Compound  Symmetry  Case  Functional  Remark  Surface energy σ [J m-2]
Mg-Y-Pt-Al compound MgYPt4Al2  R-3m, rhombohedral  (11-20) surface plane, d_slab = 10.7 Å  HSE06  doubtful: it includes the strain energy of another functional's geometry  1.5
InAl4N2P3(11-20) surface  R3m, rhombohedral  d_slab = 7.3 Å  SevenNet-l3i5 (machine-learned potential)  -  0.6
hafnium iron germanide (HfFe4Ge6)  I-42m, tetragonal  (001) surface plane, d_slab = 13.0 Å  LDA  doubtful: it includes the strain energy of another functional's geometry  2.3
Cd3S2Te(010) surface  Imm2, orthorhombic  d_slab = 12.8 Å  Stillinger-Weber (force field)  -  0.8
PtAgCu2  P4/mmm  (110) surface, 3.9 Å film  PBEsol  -  1.8
Pd-Zn-In compound Pd6ZnIn5  C2/m, monoclinic  (010) surface plane, d_slab = 6.8 Å  PBEsol  -  0.9
Pt-Au compound Pt2Au  P-3m1, trigonal  (0001) surface plane, d_slab = 7.0 Å  r2SCAN  -  1.5
V-Sn compound VSn  I4/mmm, tetragonal  (001) surface plane, d_slab = 22.3 Å  PET-MAD-S 1.6 (machine-learned potential)  -  0.6
Zr-Co compound Zr4Co  Ibam, orthorhombic  (010) surface plane, d_slab = 12.6 Å  PET-OMat-S (machine-learned potential)  -  1.3
Ba-Ir-Sn compound BaIr2Sn2  Fddd, orthorhombic  (010) surface plane, d_slab = 5.8 Å  PET-OMAD-S (machine-learned potential)  -  1.0
Ag-Cu-Al compound AgCuAl4  P3m1, trigonal  (11-20) surface plane, d_slab = 4.2 Å  r2SCAN  doubtful: the cells may differ in a second way, such as a distortion that only some of them made, so their differences needn't come from the stated change  1.1
Ti-Mn-Fe-Co compound TiMnFeCo  F-43m, cubic  (110) surface plane, d_slab = 4.0 Å  PBEsol  doubtful  2.5
Cu-In compound Cu2In  Cmcm, orthorhombic  (001) surface plane, d_slab = 4.3 Å  r2SCAN  -  1.0
Co-Cu-Al compound CoCu5Al4  C2/m, monoclinic  (010) surface plane, d_slab = 5.9 Å  r2SCAN  -  1.5
bismuth indium sulfide (BiInS3)  Pnma, orthorhombic  (001) surface plane, d_slab = 6.5 Å  HSE06  -  0.1
ordered CdS0.5Se0.5(110) surface  I4_1/amd, tetragonal  d_slab = 3.9 Å  r2SCAN  -  0.5